1. amorphous InGaZnO4 (a-InGaZnO4), O atom (bonded to 2 In and 2 Zn; 2.99 Å from the defect) at an O vacancy holding one H (charge -1; as H on metal; the missing O was bonded to 2 Ga and 1 Zn; nearest metals In at 2.0 Å, In at 2.1 Å, In at 2.4 Å, Ga at 2.8 Å and Ga at 3.5 Å): LAK on r2SCAN geometries (remark: such values missed their lab check; a learned potential made the glass; it may ionize in a larger cell; metals trap two of the electrons, and in HSE06 such forms are almost never as stable as charge +1) electric quadrupole coupling constant C_Q of the O-17 nucleus -3.35 MHz